- HgCs₂Se (space group Fm-3m, No. 225): r2SCAN electron effective mass 0.33 m_e
- ZnMgGeS₄ (space group I-4, No. 82): GW (G0W0@HSE06) calculated band gap 4.29 eV
- AgScBaS₂Se (space group Cmcm, No. 63): TASK hole mass (harmonic mean over directions) 0.664 m_e
- Pd₂YCa (space group P4/mmm, No. 123): HSE06 volume 22.2 Å³/atom